Fe2MnAl (P4/mmm) was studied in r²SCAN + SOC, where its anisotropy constant K equals -1.17 MJ/m³ and its magnetocrystalline anisotropy energy equals -0.13 meV per magnetic atom.
C6H18Mn2O16 (P-1) was studied in r²SCAN + SOC, where its anisotropy constant K equals 0.0023 MJ/m³ and its magnetocrystalline anisotropy energy equals 0.0025 meV per magnetic atom.
Within r²SCAN + SOC, Hf4VIr3 (I4/mmm, no. 139) is found to have an anisotropy constant K of 0.60 MJ/m³ and a magnetocrystalline anisotropy energy of 0.52 meV per magnetic atom.
Within r²SCAN + SOC, Ti2Cr (Cmcm, no. 63) is found to have an anisotropy constant K of 0.12 MJ/m³ and a magnetocrystalline anisotropy energy of 0.037 meV per magnetic atom.
CrNiAl2 (P4/mmm) was studied in r²SCAN + SOC, where its anisotropy constant K equals -0.23 MJ/m³ and its magnetocrystalline anisotropy energy equals -0.075 meV per magnetic atom.
Within r²SCAN + SOC, TiV4Mn5 (P4/mmm, no. 123) is found to have an anisotropy constant K of -0.0098 MJ/m³ and a magnetocrystalline anisotropy energy of -0.0009 meV per magnetic atom.
Within r²SCAN + SOC, Ti6CoNi5 (C2/m, no. 12) is found to have an anisotropy constant K of 0.025 MJ/m³ and a magnetocrystalline anisotropy energy of 0.025 meV per magnetic atom.
V3Ru4Si (R-3m) was studied in r²SCAN + SOC, where its anisotropy constant K equals 0.20 MJ/m³ and its magnetocrystalline anisotropy energy equals 0.13 meV per magnetic atom.
Hf6FeGa2 (P-62m, no. 189) was studied in r²SCAN + SOC, where its anisotropy constant K equals 0.17 MJ/m³ and its magnetocrystalline anisotropy energy equals 0.18 meV per magnetic atom.
V2Mn (Cmcm, no. 63) was studied in r²SCAN + SOC, where its anisotropy constant K equals 0.016 MJ/m³ and its magnetocrystalline anisotropy energy equals 0.0019 meV per magnetic atom.
MnGe (P213) was studied in r²SCAN + SOC, where its anisotropy constant K equals 0.34 MJ/m³ and its magnetocrystalline anisotropy energy equals 0.061 meV per magnetic atom.
V4Mn5Ga (P4/mmm, no. 123) was studied in r²SCAN + SOC, where its anisotropy constant K equals -0.15 MJ/m³ and its magnetocrystalline anisotropy energy equals -0.014 meV per magnetic atom.
FeNiPd (C2/m, no. 12) was studied in r²SCAN + SOC, where its anisotropy constant K equals 0.74 MJ/m³, its magnetocrystalline anisotropy energy equals 0.087 meV per magnetic atom, its anisotropy field B_a equals 1.5 T, its dimensionless magnetic hardness (κ) equals 0.77 and its theoretical limit of the magnetic energy product (BH)_max equals 310 kJ/m³.
Within r²SCAN + SOC, Fe2CoNiN (P4/mmm, no. 123) is found to have an anisotropy constant K of -0.098 MJ/m³ and a magnetocrystalline anisotropy energy of -0.011 meV per magnetic atom.
MnRh6Pd (P4/mmm, no. 123) was studied in r²SCAN + SOC, where its anisotropy constant K equals 0.53 MJ/m³ and its magnetocrystalline anisotropy energy equals 0.37 meV per magnetic atom.
CoNiPdPt (I-4m2, no. 119) was studied in r²SCAN + SOC, where its anisotropy constant K equals -4.82 MJ/m³ and its magnetocrystalline anisotropy energy equals -0.80 meV per magnetic atom.